First-principles data

We ran PBE on MgZnF4 [Cmmm] (+1.5% shear strain between [010] and [001]) and found that its average nearest-neighbor distance is 2.024 Å, its distance from fluorine to the closest atom in its first coordination shell is 2.011 Å and its maximum first-shell F–neighbour separation r_max is 2.081 Å.